DFT results

DFT-HSE06 gives LaCoNiAs2 in I-4m2 (remark: doubtful) a C44 of 34.27 GPa, a VRH Poisson's ratio of 0.309, a polycrystalline longitudinal sound velocity of 4.481 km s⁻¹, a polycrystalline transverse sound velocity of 2.355 km s⁻¹ and a Debye temperature ΘD from the average sound velocity of 300.6 K.